DFT results

At the HSE06 hybrid DFT level, MoSi2-type Au<sub>2</sub>Al (I4/mmm) (+1% (001) biaxial strain) shows a computed band gap E<sub>g</sub> of 0.00 eV. As measured, unstrained Au2Al (phase not stated) has a band gap of 0 eV (metallic, no gap).